| compound | case | functional | remark | stable charge state with the Fermi level at the conduction band minimum of a-InGaZnO4 [e] |
|---|---|---|---|---|
| N on O's site with added F near the interface of amorphous SiO2 on amorphous InGaZnO4 (model 2) | 1.5 Å into the amorphous InGaZnO4 from interface 1 | HSE06 | one site in one model; shallow levels aren't counted; the defect moves or rebonds away from this site; includes a wider rearrangement of the stack; a more oxidized form may be more stable; its depth differs with its charge | -1 |